Mg on Ti's site in tetragonal SrTiO3 (I4/mcm) (charge -1, spin 1/2, about C1 symmetry, nucleus: O with 1 Ti at 1.95 Å, 1 Mg at 2.10 Å and 2 Sr at 2.57 to 2.61 Å, with the most spin) was studied in r2SCAN on HSE06 geometries (remark: this charge is never the stable one; some of the distortion may be the host's own), where its quadrupole coupling eQVzz/h of ¹⁷O equals -7.84 MHz and its net spin on the atom (in its Voronoi cell) equals 0.453 electrons.
Within transition-state theory on HSE06-D3(BJ)//r2SCAN+rVV10, the etch step (*O)2(*SiCl)SiCl + HCl(g) → (*O)2SiCl2 + *SiHCl (HCl breaking the Si-Si dimer bond; O inserted in two of its back bonds) on dimer-reconstructed Si(100)-(2×1) surface with each dimer atom capped by one Cl (surface area of 1.18 nm² per cell) (remark: r2SCAN+rVV10 missed its lab check on barriers) is found to have a log10 of the rate of crossing the barrier in s⁻¹ (from the gas at 1 Torr, per free site, 25 °C) of -26.7, a log10 of the rate of crossing the barrier in s⁻¹ (from the gas at 1 Torr, per free site, 250 °C) of -14.1, a log10 of the rate of crossing the barrier in s⁻¹ (from the gas at 1 Torr, per free site, 600 °C) of -7.2 and a log10 of the rate constant of crossing the barrier in s⁻¹ (from the adsorbed state, 25 °C) of -20.2.
Within PBE0-D3(BJ)//ωB97X-D3(BJ), an intermediate in the gas-phase exchange of ligands between TiF4 and BH3 to give TiHF3 and BH2F (singlet state, after bond formation but before bond cleavage) (remark: not checked against measurements) is found to have an enthalpy at 298 K relative to the separated reactants of -47.5 kJ/mol.
the tetragonal (P42/nmc) phase of Hf0.5Zr0.5O2 doped with In on 18.8% of cation sites, with 4.69% of the O sites vacant for charge compensation (fully relaxed, single Hf13Zr13In6O61 SQS) was studied in r2SCAN+rVV10 (remark: the tetragonal cell is distorted, and is tetragonal only on average; nearer to cubic than to tetragonal), where its effective coordination number of In equals 6.2, its mean bond length of In equals 2.198 Å, its effective coordination number of Hf equals 6.7, its mean bond length of Hf equals 2.134 Å, its effective coordination number of Zr equals 6.9 and its mean bond length of Zr equals 2.156 Å.
Within PBEsol ΔSCF on r2SCAN+rVV10 geometries, a C atom (bonded to 2 H, O and C; one of 4 alike) of intact adsorbed Si(OEt)4 on Ru(0001) (clean surface) (surface coverage 0.99 nm⁻²) (remark: its lab check passed, but had no case like this; the hole is probably overscreened in this small cell) is found to have a core-level C 1s binding energy (from the Fermi level, calibrated to one measured line) of 286.66 eV.
gaseous SiF2(OEt)⁻ (singlet, anion of: ethoxodifluorosilicon) was studied in ωB97X-D3(BJ), where its Hirshfeld charge on the Si atom equals -0.03 e, its Hirshfeld charge on each F atom equals -0.30 e and its Hirshfeld charge on the ethoxo ligand equals -0.36 e.
An O atom (bonded to 4 Zn; 3.59 Å from the defect) at an O vacancy holding one H (charge -1; as H on metal; the missing O was bonded to 1 In and 3 Zn; nearest metals In at 1.9 Å, Zn at 1.9 Å, Zn at 2.3 Å, Zn at 2.4 Å and Zn at 3.6 Å) in indium zinc oxide (amorphous, 1 In per 2 Zn) was studied in LAK on r2SCAN geometries (remark: such values missed their lab check; a learned potential made the glass; it may ionize in a larger cell; metals trap two of the electrons, and in HSE06 such forms are almost never as stable as charge +1), where its quadrupole coupling C_Q of ¹⁷O equals 2.12 MHz.
Within DFT-PBEsol, Pca2₁ Hf0.5Zr0.5O2:N (6.25% anion-site substitution, 3.12% of O sites vacant for charge compensation) (fully relaxed, single Hf16Zr16O58N4 SQS) (remark: not checked against measurements) is found to have a mean optical permittivity of 5.54.
the P63mc phase of ZnO incorporating 1.2×10²¹ Se atoms per cm³ in place of 2.78% of its O atoms (without spin-orbit coupling, periodic arrangement of neutral dopant atoms, undoped bulk r2SCAN cell dimensions) was studied in HSE06 on r2SCAN geometries (remark: not checked against measurements), where its dopant scattering potential for electrons (rms matrix element times cell volume, between states 0.60 Å⁻¹ apart and 1.05 eV from the band edge) equals 46 eV Å³.
B19 WIr (Pmma) (r2SCAN-relaxed structure, b < a < c) was studied in r2SCAN+SOC, where its product ρλ of resistivity and mean free path (constant mean free path, along a) equals 8.80 ×10⁻¹⁶ Ω m², its product ρλ of resistivity and mean free path (constant mean free path, along b) equals 7.20 ×10⁻¹⁶ Ω m², its product ρλ of resistivity and mean free path (constant mean free path, along c) equals 9.86 ×10⁻¹⁶ Ω m² and its product ρλ of resistivity and mean free path (constant mean free path, from the conductivity's mean over directions) equals 8.47 ×10⁻¹⁶ Ω m².
the conversion of singlet octahedral [Sc(OH)2(H2O)4]⁺ to singlet trigonal bipyramidal [Sc(OH)2(H2O)3]⁺ in aqueous solution (any H2O consumed or released counted as liquid water) was studied in PBE0-D3(BJ)/SMD//B3LYP-D4 with no outer waters (remark: not checked against measurements; a structure keeps a stray imaginary mode), where its standard Gibbs energy change at 25 °C equals 8.1 kJ/mol.
monoclinic HfO2 (P21/c) with compensating vacancies on 1.56% of the O sites and 6.25 cat.% Y successively filling adjacent cation planes perpendicular to the b axis of the polar phase (no applied stress or strain, modeled with a Hf30Y2O63 cell) was studied in HSE06 on r2SCAN+rVV10 geometries (remark: not checked against measurements), where its energy relative to the polar Pca21 phase equals -62.6 meV per formula unit.
Within DFT-HSE06, the O-site N dopant in amorphous InGaZnO (In/Ga/Zn = 2/1/3) (oxygen position formerly bound to one gallium (1.87 Å) and three zinc atoms (1.97, 2.02, 2.20 Å)) (remark: a learned potential made the glass; not checked against measurements, and a related check on crystals missed; the RPA puts such levels lower in energy; one site in one model) is found to have a transition level below conduction band (+1/-1) of 0.76 eV.
Within transition-state theory on rev-vdW-DF2//r2SCAN+rVV10, the reaction HfCp2Me2 → Hf(C5H5)2Me* + Me* (HfCp2Me2 = bis(cyclopentadienyl)dimethylhafnium) at a full inhibitor layer of butylphosphonic acid (bound by BuPO3H2 → PC4H10O3* + ½ H2; 5.4 per nm²) on bare W(110) (1.48 nm² cell, gas at 10 Pa) (remark: not checked against measurements; a surface atom is drawn up, over an unknown barrier; from a constrained structure, not a true saddle; its electronic state is in doubt; the inhibitors move aside, over an unknown barrier; with estimated vibrations) is found to have a log10 of the rate constant of the reaction from the adsorbed state in s⁻¹ (250 °C) of -103.2.
Within HSE06+rVV10 on r2SCAN+rVV10 geometries, one K atom on defect-free freestanding single-layer 1T-PtSe2 (remark: not checked against measurements; may not be converged) is found to have a barrier to pass through the sheet from where it lands of 4.90 eV.
Within ωB97M-V//ωB97X-D3(BJ), the gas-phase reaction Ru(C2H5)Cp(CO)2 + Si(NH2)4 → Ru(NHSi(NH2)3)Cp(CO)2 + C2H6 (second reactant: a molecular model of an amino group; surface modeled: silicon nitride) (remark: not checked against measurements) is found to have a reaction enthalpy at 298 K of 13.6 kJ/mol, a Gibbs energy of reaction at 100 °C and 1 bar of 18.5 kJ/mol, a Gibbs energy of reaction at 200 °C and 1 bar of 20.7 kJ/mol, a Gibbs energy of reaction at 300 °C and 1 bar of 23.0 kJ/mol and a Gibbs energy of reaction at 400 °C and 1 bar of 25.6 kJ/mol.